Simulation summary

* monoclinic HfO2 (P21/c), In on Hf's site next to interstitial H, charge -1, spin 1/2, about C1 symmetry, nucleus: Hf with 7 O at 2.04 to 2.26 Å, 5.65 Å from the atom with the most spin: DD-PBE0 on HSE06 geometries (remark: hardly checked against measurements for such a metal; this charge is never the stable one; the orbital term is left out, and may be large; the isotropic part lacks core polarization) isotropic ¹⁷⁷Hf hyperfine coupling a 16.9 MHz, axial ¹⁷⁷Hf hyperfine coupling b (A∥ = a + 2b) -0.41 MHz